DFT results

## AgSe₂Y in #19, Zr(Y) defect, in the growth environment that most promotes this defect
r2SCAN with HSE06 band edges results
defect formation enthalpy with the Fermi energy at midgap: 0.95 eV

## Se₂Te in #166, Nb(Te) defect, in the growth environment that most promotes this defect
r2SCAN+rVV10 with HSE06 band edges results
defect formation enthalpy with the Fermi energy at midgap: 0.24 eV

## Cu₂SSe₃SnZn in #1, V(Cu) defect, under growth conditions most conducive to the defect, on the 1a site at (0.3, 0.76, 0.53)
r2SCAN with HSE06 band edges results
defect formation enthalpy with the Fermi energy at midgap: 0.40 eV

## S₄Sc₂Sr in #62, Mg(Sc) defect, 4c site (0.06, 0.25, 0.39), most favorable growth conditions for this defect
r2SCAN with HSE06 band edges results
remark: further charges may be stable
defect formation enthalpy with the Fermi energy at midgap: 0.11 eV